[r2SCAN+U] TaTiO4 [I4_1md]: fraction of the positive contribution to thermal expansion canceled by modes with negative Grüneisen parameters at 300 K (r2SCAN+U) = 13 %, α_V/3 (r2SCAN+U, full QHA, 300 K) = 3.4 10⁻⁶/K
[r2SCAN+U] Mn4CaO5 [P-1]: fraction of the positive contribution to thermal expansion canceled by modes with negative Grüneisen parameters at 300 K (r2SCAN+U) = 0.00 %, α_V/3 (r2SCAN+U, full QHA, 300 K) = 14.3 10⁻⁶/K